- RuNi3Ge2Si2 (Pm): WC N(E) within ~0.2 eV of E_F 0.248 states/eV per atom
- AgCu4Al5 (C2/m), +3.6% uniaxial strain along [010], other dimensions held: PBE N(E) within ~0.2 eV of E_F 0.230 states/eV per atom, strain energy 10.50 meV per atom, stress along the uniaxial loading direction (positive for tension) 6.173 GPa
- AgCu3Ni2Sn2 (Amm2), +3% biaxial strain in the (010) plane: r2SCAN N(E) within ~0.2 eV of E_F 0.448 states/eV per atom
- TaWMo2C4 (P-6m2): LDA (VWN) N(E) within ~0.2 eV of E_F 0.304 states/eV per atom